r²SCAN+U predicts that BaGdMoO4 (barium gadolinium molybdenum oxide) (space group Cmcm, #63) has an energy advantage of parallel spin alignment over the best alternative arrangement of -120 meV per magnetic atom.
r²SCAN+U gives KFeO2 (potassium iron oxide) (space group I-42d, #122) an energy advantage of parallel spin alignment over the best alternative arrangement of -304.9 meV per magnetic atom.
DFT (r2SCAN) gives Mn4WN5 (manganese tungsten nitride) (space group I-4, #82) an energy advantage of parallel spin alignment over the best alternative arrangement of -334 meV per magnetic atom.
r²SCAN+U predicts that FeMo2O4 (iron molybdenum oxide) (space group I4_1/amd, #141) has an energy advantage of parallel spin alignment over the best alternative arrangement of -167 meV per magnetic atom.